Calculated properties

compound; symmetry; method; remark; result
ordered NaSe0.5S0.5; P6_3mc; PBEsol; doubtful; total (electronic + ionic) dielectric constant 8.9
Na2InRhCl6; R3; r2SCAN; -; V/N 25.4 Å^3/atom